Calculated properties

[HSE06] AlZn₃Zr₄ (space group P4/mmm, no. 123), Bᵢ (q = 0), 32 atoms per supercell, pure elements as reference (remark: doubtful: it includes the strain energy of another functional's geometry): defect formation energy = -0.1 eV
[WC] Ag₄In₄S₃Se₅ (space group P1, no. 1): hole effective mass (harmonic mean over directions) = 0.157 mₑ
[r²SCAN] Hg5ZnS3Se3 (space group P3m1), I substituting for Se (site 1 of 3), 1 in 9: unit-cell edge length a = 4.233 Å, unit cell dimension c = 21.07 Å, avg. dopant–NN distance (4 neighbors) = 3.107 Å, relative change in volume per atom = 2.371 %
[BLYP] (010)-oriented Ge₂Hf₂Ni surface (space group C2/m, no. 12), 7.8 Å thick layer (remark: doubtful: it includes the strain energy of another functional's geometry): surface energy σ = 1.4 J/m^2